[BEEF-vdW] CH3Cl3Sn (space group Pnma), at 1 GPa: calculated lowest direct bandgap = 3.926 eV
[PBEsol] NaCu2VSe4 (space group No. 111): cell volume per atom = 27 Å³ per atom